TaC (space group #225), solute Nb atoms, rich limits set by the pure elements or spontaneous vacancies, ignoring other compounds by optB86b-vdW on r2SCAN geometries (remark: not checked against measurements) → equilibrium Ea for interstitial diffusion from the ground-state site, Ta-rich 12.78 eV, equilibrium Ea for interstitial diffusion from the ground-state site, C-rich 13.38 eV